r²SCAN with HSE06 band edges gives O vacancy in Ba2GeO4 (P21/c) (site 4e at 0.15 0.18 0.14) (remark: further charges may be stable) a transition level above valence band (+2/0) of 2.69 eV and a transition level below conduction band (+2/0) of 3.14 eV.